Simulation summary

Within Boltzmann equation in r2SCAN, LiGe2N3 (space group Cmc21) is found to have a share of the lattice thermal conductivity that is tunnelling between modes at 300 K by the Boltzmann equation in r2SCAN of 0.00 %, a ratio of the best direction's lattice thermal conductivity to the worst's at 300 K by the Boltzmann equation in r2SCAN of 1.47, a lattice thermal conductivity in its worst direction at 300 K by the Boltzmann equation in r2SCAN of 42.07 W/(m K), a mean width of the phonons, as a share of their frequency, at 300 K by the Boltzmann equation in r2SCAN of 0.40 % and a mean lattice thermal conductivity in r2SCAN at 300 K of 52.5 W/(m K). InSr3P3 (space group Pnma) was studied in HSE06, where its lattice thermal conductivity in its best direction at 300 K by the Boltzmann equation in HSE06 equals 2.95 W/(m K). an IrLi3(031) slab (space group Pnma) was studied in r2SCAN, where its surface energy equals 0.60 J/m². Within r2SCAN, a Sc2Ba2O5(110) slab (space group Ima2) (remark: may be polar) is found to have a surface energy of 1.57 J/m². Within r2SCAN, from the optical spectrum, Ta3Te2 (space group I4/mmm) is found to have a plasma energy of the free electrons of 4.28 eV. Within r2SCAN, Ta3WB4 (space group Amm2) is found to have a density of 14.55 g/cm³, an energy above competing phases of 1 meV/atom, a cohesive energy of 7.84 eV/atom and a states at Fermi level of 0.27 per eV per atom. Mg2Ca2As2O (space group I4/mmm) was studied in HSE06, where its calculated band gap equals 1.74 eV. Ta4Ag2O11 (space group R-3c) was studied in r2SCAN, where its magnetic moment equals 0.00 μB per atom.